Computed values

At the r2SCAN+U+rVV10 level, ZnMn2MoO6 (R3) shows a shear modulus G of 34 GPa and a Young's modulus of 90 GPa.
According to r2SCAN+rVV10, YMoSe3 (Pnma) has a ρ of 6.68 g cm⁻³, a decomposition energy (negative if stable) of 127 meV/atom and a cohesive energy per atom of 5.00 eV/atom.
At the DFT-r2SCAN level, the (100) facet of Pd7Te (Fm-3m) shows a surface formation energy of 1.33 J m-2.
At the DFT-PBEsol level, La2FeGa6 (Fm-3m) shows a net magnetization of 0.22 μ_B/atom.